Computed values

A Zr atom (bonded to 4 N, and to Ni of the surface) of intact adsorbed Zr(NMe2)4 on bare NiAl(110) (coverage 1.08 per nm²) was studied in r2SCAN on r2SCAN+rVV10 geometries, where its Bader charge of Zr (ground state) equals 2.24 e, its Bader charge of Zr (with the core hole, counting its charge) equals 1.93 e and its adsorbate's gain of Bader electrons with the core hole (which overstates the charge transfer) equals 1.01.
Within r²SCAN, MnP-type PdGe (r2SCAN structure, axes b < a < c) is found to have a mean Fermi velocity of 8.24 ×10⁵ m/s.
Within HISS, Pd on Si's site in α-quartz SiO2 (P3221) (net spin 1 μB at charge -1 and 0 μB at charge -2, in a metastable form at charge -1) (remark: a lower state was found; this method missed its lab check) is found to have a transition level above valence band (-1/-2) of 5.54 eV and a transition level below conduction band (-1/-2) of 3.43 eV.
Within r2SCAN ΔSCF, an O atom (of a hydroxyl; neighbours Ga at 1.88 Å (which has 4 O), Zn at 2.09 Å (5 O), Zn at 2.25 Å (5 O); H at 0.974 Å; 0.97 Å from the defect) at interstitial H (charge +1; as a hydroxyl; nearest metals Ga at 2.4 Å, Zn at 2.5 Å, Zn at 2.7 Å, Zn at 2.8 Å and Ga at 3.0 Å) in amorphous InGaZnO4 (remark: a learned potential made the glass; without the cell's charged background, about 0.2 eV higher per unit of positive charge) is found to have a core-level O 1s binding-energy shift (relative to its element's mean in the defect-free film) of 1.91 eV.
Within RPBE//rev-vdW-DF2, cyclo[CCHCH(O)CHCHCH]* → cyclo[CCCH(O)CHCHCH]* + H* on Mo(321) is found to have an activation barrier from the adsorbed reactant of 0.29 eV.
HfO2 in the tetragonal P42/nmc phase with 6.25% cerium substitution on the cation sublattice (clamped to the polar phase's (001) plane at 0% biaxial strain, in its own lowest orientation, one quasi-random Hf30Ce2O64 cell) was studied in HSE06 on r2SCAN+rVV10 geometries (remark: not checked against measurements), where its highest filled level relative to the polar Pca21 film's (aligned at the anions) equals -0.18 eV and its lowest empty level relative to the polar Pca21 film's (aligned at the anions) equals 0.04 eV.
Cl2 adsorbate on NH2/NH-terminated β-Si3N4(0001) (6.0 NH2 nm⁻², 6.0 NH nm⁻²) (coverage 0.67 per nm², intact) was studied in HSE06-D3//r2SCAN+rVV10 (remark: not checked against measurements), where its adsorption energy (negative if bound) equals -0.56 eV.
Within TASK, an O vacancy near the interface of amorphous HfO2 on monolayer MoS2 (4.2 Å into the amorphous HfO2 from interface 1, at a site bonded to 3 Hf) (remark: one site in one model; shallow levels aren't counted; a lower structure may be missing) is found to have a stable charge across the gap of monolayer MoS2 of 2 e.
Within r2SCAN+rVV10, the reaction Ge2H6(g) + H* → GeH3* + GeH4(g) (exchange with a surface group; the molecule's Ge atom gives one of its own H atoms to the leaving group, and takes the surface's) at a surface Ge atom on H-covered Ge(111) (1.25 nm² cell) (remark: not checked against measurements; the saddle covers only part of the step) is found to have an activation barrier (from the adsorbed state) of 1.49 eV, a transition-state energy (relative to the separated reactants) of 1.28 eV, a reverse barrier (from the adsorbed products) of 1.70 eV and an overall barrier (largest rise from any state to a later one, desorption included) of 1.49 eV.
Within RPBE//rev-vdW-DF2, the SiClF3* → SiClF2* + F* step on the Si-terminated IrSi(011) slab (axes b < a < c) (remark: not checked against measurements) is found to have a reaction energy (each species adsorbed separately) of -1.13 eV.
Within PBEsol (partly with r2SCAN force constants) + T-matrix and Boltzmann transport, Ce on Al's site in alpha-Al2O3 (R-3c) (charge +1, no free-carrier scattering, 1e20 defects/cm³) (remark: the same calculation in r2SCAN missed its lab check on dopants that give free carriers) is found to have a mean phonon-defect scattering rate from the mass change alone (2 THz) of 2.2 ns⁻¹, a mean phonon-defect scattering rate from the mass change alone (3 THz) of 24 ns⁻¹, a mean phonon-defect scattering rate from the mass change alone (4 THz) of 290 ns⁻¹, a mean phonon-defect scattering rate from the mass change alone (6 THz) of 99 ns⁻¹, a mean phonon-defect scattering rate from the mass change alone (8 THz) of 70 ns⁻¹ and a mean phonon-defect scattering rate from the mass change alone (12 THz) of 39 ns⁻¹.
Migration of the oxygen interstitial in Ni2Al3 (P-3m1, No. 164) (at the highest saddle for diffusion in three dimensions, O next to 3 Al and 2 Ni) was studied in r²SCAN, where its vibrational energy ħω of O in the fixed host (lower of two modes across the path) equals 72 meV and its vibrational energy ħω of O in the fixed host (higher of two modes across the path) equals 82 meV.
Within HSE06, Zr on C's site in C (Fd-3m) (neutral) (remark: from a small supercell, whose images affect the defect strongly) is found to have an on-site force constant of Zr (softest direction) of 25.7 eV/Å², an on-site force constant of Zr (intermediate direction) of 65.8 eV/Å² and an on-site force constant of Zr (stiffest direction) of 65.8 eV/Å².
Within optB88-vdW//rev-vdW-DF2, SiHN(CH3)2* → N(CH3)2* + SiH* on the Si-terminated (10-11) surface of hexagonal MoSi2 (remark: not checked against measurements) is found to have a reaction energy (each species adsorbed separately) of -0.03 eV.
Within HSE06 on r2SCAN geometries, the coherent twin boundary on (111) in GaAs (F-43m) (a rotation twin) is found to have a step in an electron's potential energy across the fault (going towards the cation face) of 0.001 eV.
the Σ19 (116)[1-10] symmetric tilt grain boundary in rock-salt TiN was studied in r2SCAN + Landauer transport (remark: this method missed its lab check on pure metals' clean boundaries; may not be converged), where its specific resistance equals 2.13 fΩ m², its mean electron reflection probability equals 71.3 % and its Landauer conductance per area equals 0.3352 ×10¹⁵ S/m².